Simulation summary

BaCl6HgMg in No. 149 was studied in r2SCAN+rVV10, where its splitting of the top two valence bands equals 0.00 eV.
Within r2SCAN+rVV10, AgK5O2S in No. 123 is found to have a splitting of the top two valence bands of 0.00 eV.
Within DFT (r2SCAN), NaIO2F2 in Cmcm is found to have a splitting of the top two valence bands of 0.00 eV.
Within r2SCAN+rVV10, paraelectric SbSI in Pnma is found to have a splitting of the top two valence bands of 0.00 eV.